Simulation summary

vdW-DF3-opt1 run on Hf₂NiZnN (space group P4/nmm), (101)-oriented surface, 13.0 Å film finished: DOS near E_F (about ±0.2 eV) = 0.557 states/eV per atom